Computed values

| formula | space group | functional | remark | formation energy [eV per atom] |
|---|---|---|---|---|
| Pd5RuGe3 | Amm2 | r2SCAN | - | -0.41 |
| TaNbSb2O10 | Pm, #6 | r2SCAN | - | -2.22 |
| RuFe2Pd | P4/mmm, #123 | PBEsol | doubtful | 0.16 |
| IrCoNi2Al4 | Pmmm, #47 | PBE | doubtful: it includes the strain energy of another functional's geometry | -0.66 |
| ordered Al1.5Ga0.5O3 | R3, #146 | SevenNet-l3i5 (machine-learned potential) | - | -2.71 |
| ordered MoS1.5Se0.5 | P2_1/m, #11 | PET-MAD-S 1.6+D3(BJ) (machine-learned potential) | - | -0.99 |
| HfTaC | R3m, #160 | PBE | doubtful: it includes the strain energy of another functional's geometry | -0.59 |
| SnPb4CGe4 | R3m, #160 | WC | doubtful: it includes the strain energy of another functional's geometry | 0.56 |
| MnPtFe6 | P4/mmm, #123 | PBEsol | doubtful | -0.01 |
| Nb3VO8 | Cmmm | vdW-DF-C09 | doubtful: it includes the strain energy of another functional's geometry | -2.79 |
| NbMoCN | P3m1, #156 | PBEsol | - | -0.65 |
| L10 CoPt | - | PBE | - | -0.09 |